Relaxed structures from a DFT study of Cr at the coincidence interface of Ir(111) with Ti-terminated TiN(111)

They can include metastable forms and reference structures, such as a clean host or a free molecule. Learned potentials proposed many of the starting structures, and made any amorphous part.

A periodic cell (CrIr95N39Ti52, net moment 1.6 μB), relaxed in r2SCAN with the first 42 atoms held:
187
Lattice="10.8748 0 0 -5.4374 9.4178 0 5.4374 -3.1393 22.7769" pbc="T T T"
N 8.325 -2.415 18.509
N 11.258 -1.698 18.538
N 14.237 -1.001 18.509
N 6.295 -0.256 18.518
N 9.211 0.513 18.538
N 12.149 1.181 18.538
N 10.056 3.412 18.509
N 2.066 4.091 18.518
N 7.945 5.579 18.518
N -0.002 6.277 18.484
N 4.222 1.892 18.575
N 7.121 2.71 18.575
N 4.963 4.812 18.575
Ti 12.946 -2.128 19.702
Ti 5.066 -1.48 19.694
Ti 7.995 -0.733 19.702
Ti 10.873 -0.001 19.678
Ti 2.955 0.66 19.691
Ti 5.984 1.402 19.691
Ti 8.822 2.229 19.691
Ti 11.678 2.857 19.702
Ti 3.658 3.531 19.691
Ti 6.664 4.481 19.691
Ti 9.62 5.127 19.694
Ti 1.621 5.767 19.694
Ti 4.53 6.526 19.691
Ir 9.544 -0.803 21.832
Ir 12.232 -0.751 21.832
Ir 10.843 1.551 21.832
Ir -0.002 6.277 21.841
Ir 4.015 -0.765 21.875
Ir 6.721 -0.771 21.879
Ir 8.104 1.493 21.891
Ir 2.676 1.65 21.891
Ir 9.526 3.86 21.875
Ir 1.407 3.979 21.879
Ir 8.178 6.206 21.879
Ir 2.766 6.319 21.875
Ir 5.526 6.272 21.891
Ir 5.365 1.597 22.014
Ir 6.806 3.848 22.014
Ir 4.136 3.97 22.014
Ir -0.025 1.562 1.383
Ir 2.701 1.571 1.368
Ir 5.458 1.571 1.368
Ir 8.159 1.559 1.368
Ir -1.408 3.926 1.406
Ir 1.318 3.899 1.399
Ir 4.063 3.903 1.368
Ir 6.779 3.945 1.368
Ir 2.737 6.241 1.406
Ir -2.726 6.325 1.401
Ir -0.004 6.28 1.445
Ir 5.441 6.291 1.37
Ir 1.395 8.614 1.4
Ir 4.092 8.62 1.383
Ir -4.08 8.658 1.383
Ir -1.341 8.672 1.405
Ir 1.35 0.796 3.592
Ir 4.077 0.801 3.6
Ir 6.796 0.784 3.599
Ir 9.506 0.779 3.594
Ir -0.024 3.129 3.592
Ir 2.709 3.141 3.598
Ir 5.433 3.142 3.594
Ir 8.138 3.138 3.602
Ir -1.373 5.501 3.614
Ir 1.355 5.485 3.613
Ir 4.084 5.486 3.601
Ir 6.793 5.5 3.598
Ir 2.736 7.839 3.591
Ir 5.441 7.85 3.594
Ir -2.726 7.875 3.592
Ir 0.004 7.857 3.612
Ir 2.716 0.001 5.814
Ir 5.45 0.007 5.814
Ir 8.165 0.004 5.811
Ir 10.869 0.004 5.82
Ir 1.347 2.346 5.813
Ir 4.075 2.349 5.825
Ir 6.798 2.365 5.824
Ir 9.51 2.363 5.814
Ir -0.014 4.721 5.825
Ir 2.708 4.695 5.814
Ir 5.424 4.715 5.824
Ir 8.138 4.728 5.815
Ir -1.355 7.071 5.825
Ir 1.35 7.056 5.824
Ir 4.068 7.066 5.814
Ir 6.784 7.08 5.813
Ir 4.115 -0.764 8.006
Ir 6.828 -0.786 7.998
Ir 9.519 -0.802 8.042
Ir 12.243 -0.761 8.043
Ir 2.727 1.574 8.044
Ir 5.454 1.582 8.032
Ir 8.145 1.589 8.043
Ir 10.844 1.579 8.042
Ir 1.328 3.901 8.001
Ir 4.067 3.906 8.032
Ir 6.773 3.945 8.033
Ir 9.476 3.962 8.007
Ir 2.701 6.239 8.004
Cr -0.01 6.285 7.965
Ir 5.419 6.271 8.042
Ir 8.135 6.319 8
Ir 1.274 5.472 10.145
Ir -1.362 5.58 10.15
Ir 0.054 7.811 10.143
Ir 1.326 0.809 10.348
Ir 4.141 0.78 10.308
Ir 6.848 0.768 10.312
Ir 9.507 0.76 10.343
Ir 2.663 3.11 10.315
Ir 5.432 3.146 10.342
Ir -0.092 3.164 10.288
Ir 8.124 3.214 10.307
Ir 4.019 5.447 10.305
Ir 6.775 5.56 10.316
Ir 2.734 7.773 10.283
Ir -2.668 7.921 10.29
Ir 5.458 7.871 10.346
Ti 4.889 -1.414 12.484
Ti 7.922 -0.667 12.494
Ti 10.873 -0.008 12.505
Ti 2.877 0.724 12.484
Ti 5.805 1.473 12.491
Ti 8.799 2.123 12.482
Ti 0.9 2.878 12.495
Ti 3.814 3.641 12.492
Ti 6.691 4.284 12.492
Ti 9.647 4.927 12.483
Ti 1.782 5.873 12.482
Ti 4.635 6.549 12.483
Ti 7.487 7.184 12.493
N 9.598 -1.189 13.645
N 12.534 -0.52 13.646
N 10.486 1.69 13.646
N 0.471 4.596 13.603
N -1.687 6.703 13.603
N 1.217 7.515 13.599
N 4.577 0.247 13.664
N 7.508 0.994 13.675
N 2.546 2.408 13.675
N 5.437 3.134 13.702
N 8.365 3.833 13.665
N 3.369 5.318 13.666
N 6.255 5.999 13.676
Ti 6.262 -0.24 14.84
Ti 2.101 4.106 14.843
Ti 7.946 5.537 14.841
Ti 0 6.272 14.798
Ti 11.276 -1.701 14.868
Ti 3.331 -0.983 14.852
Ti 9.202 0.495 14.867
Ti 12.14 1.193 14.868
Ti 4.187 1.921 14.861
Ti 7.111 2.661 14.859
Ti 10.052 3.371 14.852
Ti 5.01 4.823 14.86
Ti 2.924 7.016 14.85
N 12.957 -2.189 16.086
N 5.015 -1.458 16.07
N 7.938 -0.715 16.085
N 10.873 -0.004 16.092
N 2.933 0.707 16.098
N 5.858 1.448 16.11
N 8.791 2.182 16.098
N 11.725 2.894 16.085
N 3.765 3.614 16.11
N 6.687 4.344 16.111
N 9.625 5.068 16.071
N 1.669 5.797 16.071
N 4.584 6.517 16.098
Ti 6.684 -1.929 17.323
Ti 9.605 -1.201 17.316
Ti 12.545 -0.502 17.317
Ti 4.609 0.23 17.34
Ti 7.541 0.975 17.33
Ti 10.469 1.694 17.315
Ti 2.509 2.394 17.331
Ti 8.365 3.874 17.34
Ti 0.425 4.588 17.324
Ti 3.333 5.305 17.34
Ti 6.257 6.041 17.331
Ti 9.198 6.749 17.325
Ti 5.436 3.137 17.377

A periodic cell (CrIr95N39Ti52, net moment 1.7 μB), relaxed in r2SCAN with the first 42 atoms held:
187
Lattice="10.8748 0 0 -5.4374 9.4178 0 5.4374 -3.1393 22.7769" pbc="T T T"
N 8.325 -2.415 18.509
N 11.258 -1.698 18.538
N 14.237 -1.001 18.509
N 6.295 -0.256 18.518
N 9.211 0.513 18.538
N 12.149 1.181 18.538
N 10.056 3.412 18.509
N 2.066 4.091 18.518
N 7.945 5.579 18.518
N -0.002 6.277 18.484
N 4.222 1.892 18.575
N 7.121 2.71 18.575
N 4.963 4.812 18.575
Ti 12.946 -2.128 19.702
Ti 5.066 -1.48 19.694
Ti 7.995 -0.733 19.702
Ti 10.873 -0.001 19.678
Ti 2.955 0.66 19.691
Ti 5.984 1.402 19.691
Ti 8.822 2.229 19.691
Ti 11.678 2.857 19.702
Ti 3.658 3.531 19.691
Ti 6.664 4.481 19.691
Ti 9.62 5.127 19.694
Ti 1.621 5.767 19.694
Ti 4.53 6.526 19.691
Ir 9.544 -0.803 21.832
Ir 12.232 -0.751 21.832
Ir 10.843 1.551 21.832
Ir -0.002 6.277 21.841
Ir 4.015 -0.765 21.875
Ir 6.721 -0.771 21.879
Ir 8.104 1.493 21.891
Ir 2.676 1.65 21.891
Ir 9.526 3.86 21.875
Ir 1.407 3.979 21.879
Ir 8.178 6.206 21.879
Ir 2.766 6.319 21.875
Ir 5.526 6.272 21.891
Ir 5.365 1.597 22.014
Ir 6.806 3.848 22.014
Ir 4.136 3.97 22.014
Ir -0.026 1.558 1.38
Ir 2.7 1.57 1.366
Ir 5.457 1.571 1.371
Ir 8.159 1.557 1.367
Ir -1.41 3.923 1.407
Ir 1.32 3.897 1.402
Ir 4.063 3.903 1.366
Ir 6.778 3.945 1.366
Ir 2.737 6.243 1.407
Ir -2.729 6.326 1.401
Ir -0.004 6.284 1.444
Ir 5.44 6.292 1.37
Ir 1.397 8.614 1.399
Ir 4.094 8.621 1.382
Ir -4.082 8.659 1.381
Ir -1.344 8.671 1.404
Ir 1.35 0.795 3.593
Ir 4.078 0.804 3.6
Ir 6.793 0.787 3.599
Ir 9.503 0.78 3.594
Ir -0.026 3.133 3.601
Ir 2.704 3.141 3.585
Ir 5.431 3.139 3.596
Ir 8.138 3.139 3.589
Ir -1.377 5.499 3.611
Ir 1.357 5.483 3.61
Ir 4.084 5.482 3.6
Ir 6.789 5.496 3.598
Ir 2.729 7.838 3.601
Ir 5.44 7.85 3.593
Ir -2.722 7.873 3.602
Ir 0.003 7.854 3.6
Ir 2.72 0.009 5.819
Ir 5.448 0.023 5.825
Ir 8.161 0.01 5.815
Ir 10.869 0.006 5.822
Ir 1.353 2.345 5.811
Ir 4.087 2.344 5.835
Ir 6.78 2.354 5.841
Ir 9.5 2.36 5.815
Ir -0.016 4.703 5.807
Ir 2.711 4.687 5.811
Ir 5.423 4.704 5.825
Ir 8.131 4.718 5.812
Ir -1.368 7.081 5.801
Ir 1.359 7.065 5.799
Ir 4.07 7.062 5.819
Ir 6.779 7.076 5.816
Ir 6.825 -0.766 8
Ir 9.519 -0.799 8.042
Ir 12.241 -0.757 8.044
Ir 4.116 -0.738 8.007
Ir 2.745 1.574 8.04
Cr 5.451 1.583 8.04
Ir 8.126 1.584 8.038
Ir 10.845 1.573 8.043
Ir 1.335 3.889 8.007
Ir 4.078 3.892 8.029
Ir 6.757 3.921 8.028
Ir 9.461 3.946 8.012
Ir 2.712 6.238 8.009
Ir -0.012 6.289 7.968
Ir 5.421 6.264 8.043
Ir 8.124 6.317 8.005
Ir 1.29 5.459 10.169
Ir -1.384 5.575 10.171
Ir 0.057 7.84 10.164
Ir 4.148 0.79 10.288
Ir 6.848 0.762 10.304
Ir -0.097 3.149 10.288
Ir 2.673 3.102 10.303
Ir 5.433 3.143 10.338
Ir 8.117 3.206 10.298
Ir 4.018 5.445 10.308
Ir 6.775 5.564 10.317
Ir 2.747 7.775 10.288
Ir -2.675 7.934 10.295
Ir 5.459 7.873 10.342
Ir 1.323 0.809 10.358
Ir 9.509 0.754 10.351
Ti 4.894 -1.421 12.497
Ti 7.923 -0.667 12.494
Ti 10.875 -0.006 12.505
Ti 2.88 0.723 12.476
Ti 5.8 1.478 12.483
Ti 8.802 2.124 12.482
Ti 0.903 2.882 12.492
Ti 3.811 3.642 12.495
Ti 6.693 4.286 12.493
Ti 9.65 4.932 12.493
Ti 1.78 5.872 12.495
Ti 4.636 6.549 12.481
Ti 7.491 7.182 12.491
N 9.598 -1.188 13.645
N 12.537 -0.519 13.645
N 10.488 1.692 13.645
N 0.474 4.597 13.611
N -1.687 6.7 13.612
N 1.217 7.517 13.607
N 4.579 0.245 13.659
N 7.509 0.996 13.669
N 2.547 2.406 13.671
N 5.437 3.137 13.697
N 8.365 3.834 13.664
N 3.371 5.32 13.67
N 6.255 6 13.677
Ti 6.264 -0.235 14.838
Ti 2.102 4.104 14.846
Ti 7.945 5.537 14.843
Ti 0.001 6.273 14.809
Ti 11.277 -1.701 14.868
Ti 3.331 -0.982 14.853
Ti 9.203 0.496 14.867
Ti 12.142 1.195 14.866
Ti 4.189 1.919 14.856
Ti 7.111 2.661 14.856
Ti 10.053 3.37 14.853
Ti 5.011 4.823 14.861
Ti 2.927 7.017 14.852
N 12.956 -2.189 16.086
N 5.015 -1.456 16.072
N 7.939 -0.714 16.084
N 10.874 -0.003 16.091
N 2.934 0.707 16.097
N 5.858 1.449 16.109
N 8.79 2.182 16.097
N 11.725 2.893 16.086
N 3.766 3.613 16.11
N 6.687 4.343 16.111
N 9.624 5.067 16.074
N 1.671 5.796 16.073
N 4.585 6.517 16.098
Ti 6.685 -1.928 17.324
Ti 9.605 -1.2 17.316
Ti 12.545 -0.502 17.316
Ti 4.61 0.229 17.34
Ti 7.542 0.975 17.33
Ti 10.47 1.694 17.315
Ti 2.51 2.393 17.33
Ti 8.366 3.874 17.34
Ti 0.425 4.587 17.325
Ti 3.333 5.306 17.341
Ti 6.256 6.042 17.331
Ti 9.198 6.749 17.326
Ti 5.436 3.137 17.377

A periodic cell (CrIr95N39Ti52, net moment 1.7 μB), relaxed in r2SCAN with the first 42 atoms held:
187
Lattice="10.8748 0 0 -5.4374 9.4178 0 5.4374 -3.1393 22.7769" pbc="T T T"
N 8.325 -2.415 18.509
N 11.258 -1.698 18.538
N 14.237 -1.001 18.509
N 6.295 -0.256 18.518
N 9.211 0.513 18.538
N 12.149 1.181 18.538
N 10.056 3.412 18.509
N 2.066 4.091 18.518
N 7.945 5.579 18.518
N -0.002 6.277 18.484
N 4.222 1.892 18.575
N 7.121 2.71 18.575
N 4.963 4.812 18.575
Ti 12.946 -2.128 19.702
Ti 5.066 -1.48 19.694
Ti 7.995 -0.733 19.702
Ti 10.873 -0.001 19.678
Ti 2.955 0.66 19.691
Ti 5.984 1.402 19.691
Ti 8.822 2.229 19.691
Ti 11.678 2.857 19.702
Ti 3.658 3.531 19.691
Ti 6.664 4.481 19.691
Ti 9.62 5.127 19.694
Ti 1.621 5.767 19.694
Ti 4.53 6.526 19.691
Ir 9.544 -0.803 21.832
Ir 12.232 -0.751 21.832
Ir 10.843 1.551 21.832
Ir -0.002 6.277 21.841
Ir 4.015 -0.765 21.875
Ir 6.721 -0.771 21.879
Ir 8.104 1.493 21.891
Ir 2.676 1.65 21.891
Ir 9.526 3.86 21.875
Ir 1.407 3.979 21.879
Ir 8.178 6.206 21.879
Ir 2.766 6.319 21.875
Ir 5.526 6.272 21.891
Ir 5.365 1.597 22.014
Ir 6.806 3.848 22.014
Ir 4.136 3.97 22.014
Ir -0.025 1.56 1.38
Ir 2.702 1.57 1.367
Ir 5.459 1.571 1.368
Ir 8.161 1.558 1.369
Ir -1.406 3.923 1.406
Ir 1.318 3.898 1.403
Ir 4.064 3.902 1.366
Ir 6.78 3.943 1.367
Ir 2.737 6.242 1.405
Ir -2.723 6.324 1.404
Ir -0.002 6.28 1.442
Ir 5.44 6.291 1.372
Ir 1.397 8.614 1.401
Ir 4.094 8.622 1.381
Ir -4.081 8.66 1.382
Ir -1.34 8.671 1.406
Ir 1.352 0.791 3.583
Ir 4.076 0.804 3.6
Ir 6.798 0.785 3.598
Ir 9.51 0.781 3.594
Ir -0.02 3.135 3.603
Ir 2.71 3.14 3.599
Ir 5.432 3.142 3.596
Ir 8.139 3.137 3.602
Ir -1.38 5.503 3.601
Ir 1.36 5.48 3.612
Ir 4.093 5.486 3.588
Ir 6.792 5.499 3.597
Ir 2.732 7.835 3.601
Ir -2.721 7.872 3.601
Ir 0.005 7.857 3.611
Ir 5.441 7.851 3.594
Ir 2.714 0.01 5.815
Ir 5.45 0.01 5.815
Ir 8.171 0.007 5.816
Ir 10.875 0.009 5.818
Ir 1.353 2.361 5.839
Ir 4.073 2.353 5.824
Ir 6.797 2.367 5.824
Ir 9.513 2.362 5.819
Ir -0.001 4.696 5.819
Ir 2.704 4.687 5.827
Ir 5.421 4.713 5.818
Ir 8.139 4.726 5.812
Ir -1.367 7.074 5.802
Ir 1.366 7.057 5.804
Ir 4.074 7.059 5.815
Ir 6.78 7.079 5.817
Ir 4.111 -0.755 8.01
Ir 6.836 -0.786 8.006
Ir 9.525 -0.802 8.043
Ir 12.24 -0.753 8.043
Ir 2.724 1.584 8.041
Ir 5.45 1.586 8.032
Ir 8.148 1.588 8.043
Ir 10.856 1.592 8.041
Cr 1.335 3.89 8.007
Ir 4.061 3.902 8.029
Ir 6.769 3.941 8.031
Ir 9.479 3.948 8.009
Ir 2.705 6.22 8.005
Ir -0.003 6.273 7.965
Ir 5.42 6.267 8.04
Ir 8.132 6.318 8.005
Ir 1.287 5.418 10.15
Ir -1.372 5.563 10.172
Ir 0.064 7.821 10.175
Ir 4.146 0.772 10.311
Ir 6.85 0.765 10.3
Ir -0.1 3.143 10.288
Ir 2.656 3.112 10.291
Ir 5.43 3.141 10.35
Ir 8.123 3.209 10.308
Ir 4.007 5.438 10.299
Ir 6.774 5.556 10.307
Ir 2.748 7.767 10.289
Ir -2.673 7.926 10.29
Ir 5.459 7.873 10.345
Ir 9.504 0.75 10.352
Ir 1.323 0.815 10.352
Ti 4.891 -1.414 12.496
Ti 7.917 -0.666 12.491
Ti 10.872 -0.005 12.506
Ti 2.877 0.72 12.485
Ti 5.803 1.472 12.49
Ti 8.797 2.123 12.484
Ti 0.906 2.888 12.492
Ti 3.815 3.64 12.485
Ti 6.69 4.284 12.493
Ti 9.643 4.934 12.497
Ti 1.781 5.878 12.48
Ti 4.635 6.551 12.478
Ti 7.488 7.182 12.492
N 9.596 -1.188 13.643
N 12.533 -0.521 13.646
N 10.486 1.693 13.643
N 0.472 4.6 13.607
N -1.687 6.701 13.611
N 1.215 7.517 13.606
N 4.576 0.249 13.666
N 7.508 0.995 13.674
N 2.546 2.408 13.668
N 5.434 3.135 13.699
N 8.363 3.833 13.668
N 3.366 5.321 13.661
N 6.254 6 13.675
Ti 6.262 -0.236 14.842
Ti 2.101 4.106 14.84
Ti 7.942 5.537 14.844
Ti 0.001 6.272 14.806
Ti 2.925 7.016 14.849
Ti 11.276 -1.701 14.867
Ti 3.329 -0.983 14.854
Ti 9.201 0.496 14.867
Ti 12.14 1.194 14.867
Ti 4.186 1.923 14.86
Ti 7.111 2.662 14.859
Ti 10.053 3.37 14.852
Ti 5.008 4.825 14.857
N 12.955 -2.189 16.086
N 5.014 -1.457 16.073
N 7.939 -0.715 16.084
N 10.873 -0.004 16.091
N 2.932 0.708 16.098
N 5.857 1.45 16.11
N 8.79 2.183 16.097
N 11.725 2.894 16.085
N 3.764 3.615 16.11
N 6.684 4.344 16.111
N 9.624 5.067 16.073
N 1.67 5.797 16.072
N 4.583 6.517 16.097
Ti 6.684 -1.928 17.323
Ti 9.605 -1.201 17.315
Ti 12.545 -0.502 17.316
Ti 4.609 0.23 17.341
Ti 7.542 0.975 17.33
Ti 10.47 1.694 17.315
Ti 2.508 2.395 17.33
Ti 8.366 3.875 17.341
Ti 0.425 4.587 17.324
Ti 3.332 5.305 17.339
Ti 6.256 6.042 17.33
Ti 9.198 6.749 17.326
Ti 5.436 3.137 17.376

A periodic cell (CrIr95N39Ti52, net moment 1.6 μB), relaxed in r2SCAN with the first 42 atoms held:
187
Lattice="10.8748 0 0 -5.4374 9.4178 0 5.4374 -3.1393 22.7769" pbc="T T T"
N 8.325 -2.415 18.509
N 11.258 -1.698 18.538
N 14.237 -1.001 18.509
N 6.295 -0.256 18.518
N 9.211 0.513 18.538
N 12.149 1.181 18.538
N 10.056 3.412 18.509
N 2.066 4.091 18.518
N 7.945 5.579 18.518
N -0.002 6.277 18.484
N 4.222 1.892 18.575
N 7.121 2.71 18.575
N 4.963 4.812 18.575
Ti 12.946 -2.128 19.702
Ti 5.066 -1.48 19.694
Ti 7.995 -0.733 19.702
Ti 10.873 -0.001 19.678
Ti 2.955 0.66 19.691
Ti 5.984 1.402 19.691
Ti 8.822 2.229 19.691
Ti 11.678 2.857 19.702
Ti 3.658 3.531 19.691
Ti 6.664 4.481 19.691
Ti 9.62 5.127 19.694
Ti 1.621 5.767 19.694
Ti 4.53 6.526 19.691
Ir 9.544 -0.803 21.832
Ir 12.232 -0.751 21.832
Ir 10.843 1.551 21.832
Ir -0.002 6.277 21.841
Ir 4.015 -0.765 21.875
Ir 6.721 -0.771 21.879
Ir 8.104 1.493 21.891
Ir 2.676 1.65 21.891
Ir 9.526 3.86 21.875
Ir 1.407 3.979 21.879
Ir 8.178 6.206 21.879
Ir 2.766 6.319 21.875
Ir 5.526 6.272 21.891
Ir 5.365 1.597 22.014
Ir 6.806 3.848 22.014
Ir 4.136 3.97 22.014
Ir -0.025 1.558 1.382
Ir 2.699 1.57 1.367
Ir 5.455 1.571 1.366
Ir 8.156 1.556 1.369
Ir -1.408 3.927 1.408
Ir 1.316 3.898 1.401
Ir 4.061 3.902 1.368
Ir 6.776 3.945 1.367
Ir 2.735 6.241 1.407
Ir -2.729 6.325 1.401
Ir -0.005 6.279 1.442
Ir 5.439 6.292 1.37
Ir 1.394 8.612 1.399
Ir 4.092 8.619 1.381
Ir -4.083 8.658 1.38
Ir -1.345 8.67 1.408
Ir 1.342 0.797 3.583
Ir 4.075 0.799 3.601
Ir 6.798 0.788 3.584
Ir 9.503 0.778 3.593
Ir -0.028 3.133 3.601
Ir 2.709 3.135 3.599
Ir 5.43 3.137 3.596
Ir 8.132 3.136 3.601
Ir -1.379 5.492 3.602
Ir 1.354 5.483 3.612
Ir 4.082 5.483 3.599
Ir 6.788 5.498 3.598
Ir 2.725 7.839 3.601
Ir 5.439 7.85 3.593
Ir -2.724 7.872 3.602
Ir -0.002 7.861 3.611
Ir 2.723 -0.002 5.834
Ir 5.431 0 5.835
Ir 8.156 0.008 5.81
Ir 10.869 0.003 5.816
Ir 1.347 2.336 5.813
Ir 4.072 2.341 5.826
Ir 6.789 2.358 5.82
Ir 9.502 2.357 5.819
Ir -0.022 4.704 5.802
Ir 2.705 4.688 5.816
Ir 5.421 4.709 5.824
Ir 8.132 4.726 5.811
Ir -1.374 7.09 5.815
Ir 1.355 7.064 5.803
Ir 4.069 7.064 5.819
Ir 6.779 7.08 5.815
Cr 4.102 -0.759 8.013
Ir 6.82 -0.782 7.995
Ir 9.514 -0.802 8.043
Ir 12.239 -0.762 8.039
Ir 2.732 1.558 8.045
Ir 5.441 1.57 8.026
Ir 8.133 1.582 8.043
Ir 10.845 1.569 8.043
Ir 1.326 3.891 8.007
Ir 4.066 3.897 8.033
Ir 6.766 3.94 8.032
Ir 9.463 3.952 8.011
Ir 2.705 6.236 8.008
Ir -0.023 6.297 7.966
Ir 5.419 6.271 8.042
Ir 8.126 6.33 8.002
Ir 0.036 7.841 10.144
Ir 1.28 5.459 10.176
Ir -1.388 5.584 10.172
Ir 1.328 0.801 10.347
Ir 4.133 0.77 10.29
Ir 6.833 0.759 10.304
Ir 9.502 0.754 10.346
Ir 2.658 3.108 10.317
Ir -0.098 3.15 10.29
Ir 8.119 3.212 10.301
Ir 4.012 5.446 10.297
Ir 6.767 5.56 10.312
Ir 2.74 7.772 10.29
Ir -2.667 7.934 10.269
Ir 5.426 3.146 10.352
Ir 5.452 7.87 10.352
Ti 4.888 -1.409 12.486
Ti 7.926 -0.667 12.495
Ti 10.875 -0.007 12.505
Ti 2.878 0.727 12.486
Ti 5.811 1.478 12.491
Ti 8.804 2.125 12.482
Ti 0.904 2.884 12.494
Ti 3.817 3.645 12.493
Ti 6.695 4.284 12.493
Ti 9.651 4.932 12.492
Ti 1.786 5.869 12.494
Ti 4.638 6.549 12.481
Ti 7.491 7.18 12.477
N 9.601 -1.189 13.644
N 12.537 -0.519 13.641
N 10.489 1.692 13.646
N 0.476 4.598 13.611
N -1.684 6.702 13.606
N 1.215 7.517 13.598
N 4.579 0.25 13.661
N 7.51 0.996 13.673
N 2.548 2.41 13.676
N 5.44 3.137 13.702
N 8.369 3.834 13.665
N 3.374 5.321 13.67
N 6.261 6.003 13.674
Ti 3.333 -0.983 14.848
Ti 6.264 -0.236 14.839
Ti 2.106 4.105 14.846
Ti 7.947 5.539 14.841
Ti 0.002 6.275 14.805
Ti 11.28 -1.7 14.864
Ti 9.204 0.497 14.866
Ti 12.142 1.195 14.868
Ti 4.19 1.922 14.86
Ti 7.115 2.663 14.86
Ti 10.055 3.371 14.854
Ti 5.013 4.825 14.861
Ti 2.929 7.018 14.852
N 12.958 -2.188 16.085
N 5.016 -1.456 16.071
N 7.94 -0.714 16.084
N 10.874 -0.003 16.091
N 2.934 0.707 16.097
N 5.859 1.449 16.11
N 8.792 2.183 16.098
N 11.727 2.894 16.086
N 3.768 3.614 16.111
N 6.689 4.345 16.111
N 9.625 5.069 16.072
N 1.671 5.798 16.073
N 4.587 6.518 16.098
Ti 6.685 -1.928 17.323
Ti 9.606 -1.201 17.315
Ti 12.546 -0.502 17.317
Ti 4.609 0.23 17.34
Ti 7.542 0.974 17.329
Ti 10.47 1.694 17.315
Ti 2.51 2.394 17.331
Ti 8.367 3.875 17.341
Ti 0.426 4.587 17.324
Ti 3.333 5.306 17.34
Ti 6.257 6.042 17.33
Ti 9.198 6.75 17.325
Ti 5.436 3.138 17.377
